{"compound": "BaCoGa₂", "space_group": "Cmcm, No. 63", "method": "r²SCAN + SOC", "orbital moment per Ba atom (M ∥ c) [μ_B]": -0.003, "orbital contribution to the Ba magnetic moment with spins oriented along the a axis [μ_B]": -0.001}
{"compound": "MnRhPtZn", "space_group": "F4̄3m, No. 216", "method": "r²SCAN + SOC", "orbital moment μL of Mn with magnetisation parallel to [1 1̄ 1] [μ_B]": 0.027, "orbital moment μL of Rh with magnetisation parallel to [1 1̄ 1] [μ_B]": -0.008, "orbital moment μL of Pt with magnetisation parallel to [1 1̄ 1] [μ_B]": 0.024, "orbital moment μL of Mn with magnetisation parallel to [110] [μ_B]": 0.028, "orbital moment μL of Rh with magnetisation parallel to [110] [μ_B]": 0.004, "orbital moment μL of Pt with magnetisation parallel to [110] [μ_B]": 0.026}